Calculated properties

When W35C37 [Cm] is calculated with r2SCAN, the density is 15.23 g/cm³, the energy above competing phases is 102 meV/atom, the cohesive energy is 7.86 eV/atom and the states at Fermi level is 0.10 per eV per atom.
We ran r2SCAN+rVV10 on BAsO3 [R3, No. 146] and found that its barrier to sliding is 6.61 meV/Å² and its barrier to sliding, at the harder gap if there are two is 6.61 meV/Å².
We ran r2SCAN on Ag2MgO4 [I41/amd, No. 141] and found that its formation energy is -0.80 eV per atom.
When the (001) surface of Sr2Bi2O4Se [I4/mmm, No. 139] is calculated with r2SCAN+rVV10, the work function is 2.74 eV.
We ran r2SCAN on ordered Hf0.25Ti0.75Ir [I4/mmm, No. 139] and found that its volume is 15.5 Å³ per atom.
We ran r2SCAN on LiLaTiO4 [P4/nmm] and found that its hole self-trapping energy is 0.41 eV and its depth of the self-trapped hole's level is 1.02 eV.
We ran r2SCANh on Ba21W6MoO42 [R-3] and found that its calculated band gap with spin-orbit coupling is 3.78 eV, its density is 6.69 g/cm³ and its energy above competing phases is 33 meV/atom.
We ran r2SCAN on the (21-30) surface of Lu2OsAl3 [P63/mmc] and found that its work function is 3.70 eV.
When NaMgAlB26C6N20 [P3, No. 143] is calculated with r2SCAN, the density is 2.21 g/cm³, the energy above competing phases is 78 meV/atom and the cohesive energy is 6.60 eV/atom.
When Sm3Ni3Sb4 [I-43d] is calculated with r2SCAN, the formation energy is -0.89 eV per atom.
We ran r2SCAN on Nb4ZnC3 [P63/mmc, No. 194] and found that its volume is 12.9 Å³ per atom.
We ran r2SCAN on Mn2Fe3GeSi2 [Cmcm, No. 63] and found that its formation energy is -0.24 eV per atom.